Task: estimate the DFT-PBEsol result for orthorhombic Al2B3As3Sb2 [Imm2, No. 44].
Answer: volume 18.7 Å³/atom

Task: estimate the MGGAC result for In incorporated on the Ga sublattice (In_Ga) in tetragonal RuGa [P4/mmm, No. 123] (25% In-doped, under -1.5% (001) epitaxial strain).
Answer: density of states within about 0.4 eV of the Fermi level 0.813 states/eV per atom

Q: What does DFT-PBEsol give for Ce incorporated on the Ca sublattice (Ce_Ca) in brownmillerite Ca2Al2O5 (1/8 substitution)?
A: The lattice constant a is 14.46 Å, the lattice constant b is 5.395 Å, the lattice constant c is 5.254 Å, the mean distance from the doped site to its 7 nearest neighbours is 2.492 Å and the change in volume per atom is 1.377 %.

Task: estimate the DFT (r2SCAN) result for tetragonal ZnHfN2 [I-42d, No. 122] (remark: doubtful).
Answer: hole mass (harmonic mean over directions) 1.090 m_e

Task: estimate the rev-vdW-DF2 result for neutral antisite Cd on the S sublattice (Cd_S) in tetragonal Yb2CdS4 [I4_1/amd, No. 141] (28-atom cell, μi = μi(pure element)) (remark: doubtful: it includes the strain energy of another functional's geometry).
Answer: formation energy 6.35 eV

Task: estimate the DFT-PBEsol result for a (100) slab of monoclinic Sr2O5I [C2, No. 5] (13.6 Å slab).
Answer: surface energy 0.93 J/m2

Q: What does DFT (r2SCAN) give for a (11-20) slab of trigonal PtCuAl3 [P3m1, No. 156] (8.4 Å slab)?
A: The surface energy is 1.34 J/m2.

Q: What does DFT (r2SCAN) give for Cl incorporated on the S sublattice (Cl_S) (6-fold site) in monoclinic La3NOS2 [C2/m, No. 12] (1/8 substitution)?
A: The substitution energy is 0.56 eV.